DFT results

crystal; space group; functional; result
Al3 Ni2 Si1 Ta1 Ti1; Pmm2; MACE-MPA-0 (machine-learned potential); "shear modulus (VRH average) 58.56 GPa; VRH Young's modulus 156.4 GPa; highest Γ-point phonon frequency of the simulation cell 375.1 1/cm; polycrystalline Poisson's ratio ν (Hill average) 0.335; longitudinal sound speed in the polycrystalline material 5.937 km/s; transverse acoustic velocity vT in polycrystalline form 2.956 km/s"
Cu1 Ga2 P1 Se2; I-4m2; GGA-PBEsol; "shear modulus (VRH average) 36.08 GPa; VRH Young's modulus 93.35 GPa; elastic constant C11 131.4 GPa; elastic constant C12 34.68 GPa; elastic constant C13 59.83 GPa; elastic constant C33 107.8 GPa"
Ca4 O5 Zn1; I4; rigid-ion Morse (force field); "shear modulus (VRH average) 67.44 GPa; VRH Young's modulus 170.1 GPa; elastic constant C11 242.5 GPa; elastic constant C12 77.97 GPa; elastic constant C13 50.12 GPa; elastic constant C33 230.4 GPa"
As4 Cu1 Pd1 Sr2; Amm2; GGA-PBEsol; "shear modulus (VRH average) 29.16 GPa; VRH Young's modulus 77.58 GPa; polycrystalline Poisson's ratio ν (Hill average) 0.330; longitudinal sound speed in the polycrystalline material 4.247 km/s; transverse acoustic velocity vT in polycrystalline form 2.139 km/s; Debye temperature from elastic constants 258.8 K"
Ag1 Sc1 Se3 Sr1; Cmcm; PET-OMat-S+D3(BJ) (machine-learned potential); "shear modulus (VRH average) 26.03 GPa; VRH Young's modulus 67.20 GPa; highest Γ-point phonon frequency of the simulation cell 231.5 1/cm; polycrystalline Poisson's ratio ν (Hill average) 0.291; longitudinal sound speed in the polycrystalline material 3.938 km/s; transverse acoustic velocity vT in polycrystalline form 2.138 km/s"
Na2 Se4 Ta1 V1; P-6m2; MACE-MPA-0 (machine-learned potential); "shear modulus (VRH average) 34.30 GPa; VRH Young's modulus 84.96 GPa; elastic constant C11 110.9 GPa; elastic constant C12 39.79 GPa; elastic constant C13 22.30 GPa; elastic constant C33 99.88 GPa"
ordered MgHfPt2Sb1.5As0.5; C2; PET-OMAD-S (machine-learned potential); "shear modulus (VRH average) 43.01 GPa; VRH Young's modulus 114.5 GPa; highest Γ-point phonon frequency of the simulation cell 257.6 1/cm; mixing enthalpy with respect to I-42d MgHfPt2Sb2 and I-42d MgHfPt2As2 8.508 meV atom⁻¹; polycrystalline Poisson's ratio ν (Hill average) 0.331; longitudinal sound speed in the polycrystalline material 3.936 km/s"
Al2 Cu1 Pd6; Fmmm; PET-MAD-S 1.6 (machine-learned potential); "shear modulus (VRH average) 55.68 GPa; VRH Young's modulus 148.2 GPa; polycrystalline Poisson's ratio ν (Hill average) 0.331; longitudinal sound speed in the polycrystalline material 4.731 km/s; transverse acoustic velocity vT in polycrystalline form 2.380 km/s; Debye temperature from elastic constants 328.2 K"
CaZrAs2O8; C2/m; r2SCAN meta-GGA; "shear modulus (VRH average) 39.04 GPa; VRH Young's modulus 96.35 GPa; polycrystalline Poisson's ratio ν (Hill average) 0.234; longitudinal sound speed in the polycrystalline material 5.314 km/s; transverse acoustic velocity vT in polycrystalline form 3.131 km/s; Debye temperature from elastic constants 426.4 K"
Fe5Co3Pd2; C2/m; MACE-MPA-0 (machine-learned potential); "shear modulus (VRH average) 45.54 GPa; VRH Young's modulus 125.3 GPa; highest Γ-point phonon frequency of the simulation cell 242.5 1/cm; polycrystalline Poisson's ratio ν (Hill average) 0.376; longitudinal sound speed in the polycrystalline material 5.111 km/s; transverse acoustic velocity vT in polycrystalline form 2.276 km/s"
Ag6 Co1 Cu6 Ru3; Pm; MACE-MPA-0 (machine-learned potential); "shear modulus (VRH average) 46.00 GPa; VRH Young's modulus 123.2 GPa; highest Γ-point phonon frequency of the simulation cell 231.7 1/cm; mixing enthalpy with respect to R-3m Co2Ag3Cu3 and R-3m Ru2Ag3Cu3 2.531 meV atom⁻¹; polycrystalline Poisson's ratio ν (Hill average) 0.339; longitudinal sound speed in the polycrystalline material 4.383 km/s"
Sb1 Y2; I4/mmm; SevenNet-0 (machine-learned potential); "shear modulus (VRH average) 20.81 GPa; VRH Young's modulus 55.98 GPa; elastic constant C11 76.90 GPa; elastic constant C12 50.51 GPa; elastic constant C13 47.65 GPa; elastic constant C33 100.3 GPa"
Ni2 Pd1; P-3m1; PET-OMat-S (machine-learned potential); "shear modulus (VRH average) 71.55 GPa; VRH Young's modulus 190.4 GPa; elastic constant C11 305.4 GPa; elastic constant C12 143.5 GPa; elastic constant C13 117.0 GPa; elastic constant C33 317.2 GPa"
ordered Cd0.25Zn0.5Hg0.25S0.75Se0.25; P1; MACE-MPA-0 (machine-learned potential); "shear modulus (VRH average) 19.23 GPa; VRH Young's modulus 51.47 GPa; highest Γ-point phonon frequency of the simulation cell 287.1 1/cm; mixing enthalpy with respect to Cm CdZn3S3Se and Cm CdHg3S3Se 12.94 meV atom⁻¹; polycrystalline Poisson's ratio ν (Hill average) 0.339; longitudinal sound speed in the polycrystalline material 3.846 km/s"
Ge2 La1 Mn3; P6_3/mmc; PET-OMat-S (machine-learned potential); "shear modulus (VRH average) 45.84 GPa; VRH Young's modulus 117.4 GPa; elastic constant C11 156.4 GPa; elastic constant C12 97.37 GPa; elastic constant C13 37.79 GPa; elastic constant C33 152.0 GPa"
TiTa2Ru4Al; P4/mmm; PET-MAD-S 1.6 (machine-learned potential); "shear modulus (VRH average) 98.29 GPa; VRH Young's modulus 249.8 GPa; elastic constant C11 315.8 GPa; elastic constant C12 127.3 GPa; elastic constant C13 104.8 GPa; elastic constant C33 330.4 GPa"
Nb1 Ni1 Si2 Zr1; C2/m; PET-OMat-S (machine-learned potential); "shear modulus (VRH average) 95.60 GPa; VRH Young's modulus 241.9 GPa; polycrystalline Poisson's ratio ν (Hill average) 0.265; longitudinal sound speed in the polycrystalline material 6.781 km/s; transverse acoustic velocity vT in polycrystalline form 3.833 km/s; Debye temperature from elastic constants 511.7 K"
Ca3 Mg1 O2 S2; Cmmm; vdW-DF-cx; "shear modulus (VRH average) 53.30 GPa; VRH Young's modulus 128.6 GPa; polycrystalline Poisson's ratio ν (Hill average) 0.207; longitudinal sound speed in the polycrystalline material 7.173 km/s; transverse acoustic velocity vT in polycrystalline form 4.361 km/s; Debye temperature from elastic constants 549.1 K"
Cs1 F6 Fe1 Ga1; P312; GGA-PBEsol; "shear modulus (VRH average) 10.24 GPa; VRH Young's modulus 28.03 GPa; elastic constant C11 66.41 GPa; elastic constant C12 46.49 GPa; elastic constant C13 19.35 GPa; elastic constant C33 40.28 GPa"
NbV3O10; Pm; MACE-MPA-0+D3(BJ) (machine-learned potential); "shear modulus (VRH average) 36.94 GPa; VRH Young's modulus 96.04 GPa; polycrystalline Poisson's ratio ν (Hill average) 0.300"
ordered PbS0.25Te0.625Se0.125; P2/m; GFN1-xTB (tight binding); "shear modulus (VRH average) 49.60 GPa; VRH Young's modulus 127.8 GPa; highest Γ-point phonon frequency of the simulation cell 256.8 1/cm; mixing enthalpy with respect to R-3m Pb4SSe3 and R-3m Pb4STe3 -0.432 meV atom⁻¹; polycrystalline Poisson's ratio ν (Hill average) 0.288; longitudinal sound speed in the polycrystalline material 4.266 km/s"
Mo3 Ta4 W4; C2/m; MACE-MPA-0 (machine-learned potential); "shear modulus (VRH average) 106.5 GPa; VRH Young's modulus 286.5 GPa; polycrystalline Poisson's ratio ν (Hill average) 0.346; longitudinal sound speed in the polycrystalline material 5.341 km/s; transverse acoustic velocity vT in polycrystalline form 2.594 km/s; Debye temperature from elastic constants 339.7 K"
Al5 Cr3 V1; Imm2; PET-OMat-S (machine-learned potential); "shear modulus (VRH average) 56.01 GPa; VRH Young's modulus 140.2 GPa; highest Γ-point phonon frequency of the simulation cell 368.1 1/cm; polycrystalline Poisson's ratio ν (Hill average) 0.252; longitudinal sound speed in the polycrystalline material 6.150 km/s; transverse acoustic velocity vT in polycrystalline form 3.543 km/s"
Ge2 Ni3; Pmma; MACE-MPA-0 (machine-learned potential); "shear modulus (VRH average) 68.43 GPa; VRH Young's modulus 178.0 GPa; polycrystalline Poisson's ratio ν (Hill average) 0.301; longitudinal sound speed in the polycrystalline material 5.403 km/s; transverse acoustic velocity vT in polycrystalline form 2.884 km/s; Debye temperature from elastic constants 408.2 K"